Computed values

Q: What does r2SCAN + SOC give for electrons in Ca$_{2}$MgBiN (#123) (remark: The undoped crystal's own electrons and holes change the coefficient by 10 μV/K or more up to 10¹⁹ per cm³ at 300 K, up to 10¹⁹ at 600 K and up to 10²⁰ at 900 K, and the second set's often at heavier doping and lower temperature too. Those values, of which some even have their sign reversed, hang on the overlap, and on giving electrons and holes the same relaxation time. r2SCAN can close a real gap. HSE06 gives these bands no gap)?
A: The thermoelectric power (TEP) at 300 K with doping of 1e+18 per cubic centimetre is 20 μV K⁻¹, the thermoelectric power (TEP) at 300 K with doping of 1e+19 per cubic centimetre is 5 μV K⁻¹ and the thermoelectric power (TEP) at 300 K with doping of 1e+20 per cubic centimetre is -34 μV K⁻¹.

Task: estimate the HSE06 + SOC result for Sr$_{3}$Bi$_{2}$ (#148).
Answer: Seebeck coefficient α at 300 K without doping 118 μV K⁻¹, Seebeck coefficient α at 600 K without doping 74 μV K⁻¹ and Seebeck coefficient α at 900 K without doping 84 μV K⁻¹

Q: What does HSE06 + SOC give for holes in ThNCl (#129)?
A: The thermoelectric power (TEP) at 300 K with doping of 1e+18 per cubic centimetre is 699 μV K⁻¹, the thermoelectric power (TEP) at 300 K with doping of 1e+19 per cubic centimetre is 501 μV K⁻¹, the thermoelectric power (TEP) at 300 K with doping of 1e+20 per cubic centimetre is 303 μV K⁻¹ and the thermoelectric power (TEP) at 300 K with doping of 1e+21 per cubic centimetre is 113 μV K⁻¹.

Q: What does DFT (r2SCAN) give for Mg$_{2}$VSbO$_{6}$ (#146)?
A: The u$_{rms}$ of Mg along c at 298 K is 0.075 Å, the rms displacement of Mg perpendicular to c at 298 K is 0.068 Å, the u$_{rms}$ of V along c at 298 K is 0.059 Å, the rms displacement of V perpendicular to c at 298 K is 0.056 Å, the u$_{rms}$ of Sb along c at 298 K is 0.052 Å and the rms displacement of Sb perpendicular to c at 298 K is 0.051 Å.

Q: What does r2SCAN and HSE06 give for CaZr$_{2}$IrO$_{8}$ (#65)?
A: The low-frequency dielectric constant is 28.3.

Q: What does r2SCAN+rVV10 give for SrTeO$_{3}$·H$_{2}$O (#14)?
A: The Sr root mean square displacement (1D RMSD) at 0 K is 0.042 Å, the H root mean square displacement (1D RMSD) at 0 K is 0.130 Å, the Te root mean square displacement (1D RMSD) at 0 K is 0.037 Å and the O root mean square displacement (1D RMSD) at 0 K is 0.069 Å.

Q: What does r2SCAN + SOC give for MgSnAsP (#9)?
A: The intrinsic carrier conc. (T = 900 K) is 6.5e+15 cm⁻³.

Q: What does DFT (r2SCAN) give for CdZn$_{4}$Se$_{5}$ (#160)?
A: The u$_{rms}$ of Cd along c at 298 K is 0.131 Å, the rms displacement of Cd perpendicular to c at 298 K is 0.143 Å, the u$_{rms}$ of Zn along c at 298 K is 0.116 Å, the rms displacement of Zn perpendicular to c at 298 K is 0.117 Å, the u$_{rms}$ of Se along c at 298 K is 0.102 Å and the rms displacement of Se perpendicular to c at 298 K is 0.105 Å.

Q: What does DFT (r2SCAN) give for Ca$_{2}$MgPd$_{2}$ (#71)?
A: The mean Ca on-site force constant is 60 N/m, the mean Mg on-site force constant is 76 N/m and the mean Pd on-site force constant is 64 N/m.

Q: What does r2SCAN+rVV10 give for Cu$_{2}$GaAlTe$_{4}$ (#82) (at a temperature of 300 K)?
A: The intragranular κ$_{lat}$ along the a axis (grain size 100 nm) is 4.9 W/(m·K), the phonon thermal conductivity in the b direction inside one 100 nm grain is 4.9 W/(m·K) and the lattice thermal conductivity κ$_{L}$ of an individual 100 nm crystallite along the c axis is 4.2 W/(m·K).

Q: What does r2SCAN + SOC give for electrons in AsTeSe$_{2}$ (#1) (remark: The undoped crystal's own electrons and holes change the coefficient by 10 μV/K or more up to 10¹⁸ per cm³ at 900 K, and the second set's often at heavier doping and lower temperature too. Those values hang on the gap, and on giving electrons and holes the same relaxation time. r2SCAN usually makes a gap too narrow. HSE06 gives these bands a gap of 1.35 eV)?
A: The thermoelectric power (TEP) at 300 K with doping of 1e+18 per cubic centimetre is -533 μV K⁻¹, the thermoelectric power (TEP) at 300 K with doping of 1e+19 per cubic centimetre is -337 μV K⁻¹, the thermoelectric power (TEP) at 300 K with doping of 1e+20 per cubic centimetre is -158 μV K⁻¹ and the thermoelectric power (TEP) at 300 K with doping of 1e+21 per cubic centimetre is -53 μV K⁻¹.

Task: estimate the DFT (r2SCAN) result for β-RuP$_{4}$ (#2).
Answer: phonon free energy at 50 K 61 meV per atom, phonon free energy at 100 K 60 meV per atom, phonon free energy at 200 K 53 meV per atom, phonon free energy at 298 K 38 meV per atom, phonon free energy at 600 K -46 meV per atom and phonon free energy at 1000 K -214 meV per atom

Task: estimate the DFT (r2SCAN) result for cubic Laves phase HoAl$_{2}$.
Answer: superconducting gap Δ neglecting 4f magnetic moments 0.095 meV, London penetration depth in the absence of 4f moments 62 nm, coherence length ξ neglecting 4f moments 620 nm, electronic heat capacity coefficient renormalised by electron-phonon coupling 6.6 mJ/(K² mol of formula units), density of states at the Fermi level for both spins 0.65 per eV per atom and plasma energy ħω_p 3.8 eV

Q: What does DFT (r2SCAN) give for BeAl$_{2}$SiN$_{4}$ (#121)?
A: The highest thickness-shear piezoelectric coupling K² is 0.3 %, the largest thin-film piezoelectric coefficient e$_{31}$,f is 0.21 C m⁻² and the largest energy harvesting figure of merit e$_{31}$,f²/ε is 0.59 GPa.

Task: estimate the DFT (r2SCAN) result for MgHgS2 (P-4m2) (at 300 K).
Answer: heat-carrier mean free path (median) 9.5 nm, median velocity of the phonons responsible for heat conduction 2.4 km s⁻¹ and median phonon scattering time for heat-carrying modes 3.3 ps

Task: estimate the DFT (r2SCAN) result for TlBa$_{2}$SbO$_{6}$ (#225).
Answer: theoretical minimum direct energy gap 0.21 eV and theoretical SOC-corrected band gap 0.23 eV